Calculated properties

a free-standing (101) film of 6 cation layers cut from tetragonal (P42/nmc) HfO2, indexed on a 3.6 × 3.6 × 5.2 Å cell, 1×2 cell, bare, doped with 2 La for Hf and 1 O vacancy per 89 Å² cell, dopants in the outermost cation layer by one-shot HSE06 on r²SCAN+rVV10 orbitals and geometries (remark: not checked against measurements; the doped film is only metastable) => La doping energy ΔE with uptake of La2O3 (hexagonal) and release of HfO2 (monoclinic) -1.806 eV per La
a free-standing (-111) film of 6 cation layers cut from monoclinic (P21/c) ZrO2, bare, doped with 1 La for Zr and 1 interstitial H per 44 Å² cell, dopants in the second cation layer by one-shot HSE06 on r²SCAN+rVV10 orbitals and geometries (remark: not checked against measurements) => doping reaction energy (reactants: H2O and hexagonal La2O3, by-product: monoclinic ZrO2) 0.823 eV per La
substrate-free Hf0.5Zr0.5O2 film with a thickness of 6 cation layers, cut parallel to the (100) plane of the polar Pca21 crystal, polar axis c, Hf and Zr in alternate planes, 1×2 cell, bare, doped with 1 La for Hf and 1 interstitial H per 51 Å² cell, dopants in the second cation layer at the face with the lower vacuum level before doping by PBEsol on r²SCAN+rVV10 geometries (remark: not checked against measurements; includes a move of the H to the surface) => doping reaction energy (reactants: H2O and hexagonal La2O3, by-product: monoclinic HfO2) -0.427 eV per La, vacuum-level shift on doping at the face where the level was initially higher minus that at the face where it was initially lower 0.71 eV